Simulation summary

r²SCAN+rVV10 predicts that SnBi2Te4 [No. 166] has a lowest optical vibration of 29 cm⁻¹ and a highest vibration at Γ, with the longitudinal shift of 143 cm⁻¹.